- Hf3Zr3CoAl2 [P-62m]: WC DOS within ~0.4 eV of E_F 0.995 states/eV per atom
- inverse Heusler Fe2CoAl, germanium replacing aluminum, substituted fraction x = 1/8: r2SCAN DOS within ~0.4 eV of E_F 0.759 states/eV per atom, near-E_F spin polarization -52.83 %, total spin moment m_s of the cell 49.06 μ_B, maximum atom-resolved spin moment 2.786 μ_B
- Sr3GaO [Pm-3m]: WC DOS within ~0.4 eV of E_F 0.701 states/eV per atom
- Rh2Zn4GeSi [P-6m2], gold replacing rhodium (next to 3 Ge and 8 Zn), substituted fraction x = 1/8: HISS DOS within ~0.4 eV of E_F 0.126 states/eV per atom
- Pd4In3Al [R3]: PBEsol DOS within ~0.4 eV of E_F 0.300 states/eV per atom
- Ba2Ag4Zn3Ga [P-4m2]: PBEsol DOS within ~0.4 eV of E_F 0.529 states/eV per atom
- Hf3TiC2N2 [P4/mmm], neutral C vacancy (next to 6 Hf), 32-atom cell: WC DOS within ~0.4 eV of E_F 0.328 states/eV per atom
- LaAg3Al2 [P6/mmm]: HSE06 DOS within ~0.4 eV of E_F 0.458 states/eV per atom